r2SCAN+rVV10 predicts that Ni3P2Se8 (space group P-3m1) has a splitting of the top two valence bands of 0.00 eV. DFT-r2SCAN gives Au4CuMg2Sn (space group R-3m) a n(Sn 5p) per atom summed over filled states of 3.4 and a tin 5p band centre (filled states only, Fermi level at zero) of -3.85 eV.